Calculated properties

optB88-vdW//rev-vdW-DF2 gives Cl loss from adsorbed AlCl3 to give AlCl2* and Cl* on Al/Co-terminated CoAl(110) with 14.3 atoms/nm² of predeposited Al (A = 0.91 nm²) (remark: the same calculation in rev-vdW-DF2 missed its lab check on clean surfaces' barriers; the clean surface's value is doubtful) an energy of the transition state less that on the clean surface, both relative to the gas of -0.69 eV.
hybrid DFT (HSE06) predicts that an oxygen–oxygen defect pair (O_{N}–O_{N}) in h-boron nitride [P63/mmc, #194] (at the measured lattice, charge -1, spin 1/2, about C1 symmetry, nucleus: B with 1 O at 1.41 Å, 1 N at 1.58 Å and 1 B at 1.63 Å, with the most spin) (remark: in a test radical the isotropic part was over 25% off the all-electron value) has an isotropic ¹¹B hyperfine coupling a of 18.7 MHz and an axial ¹¹B hyperfine coupling b (A∥ = a + 2b) of 21.1 MHz.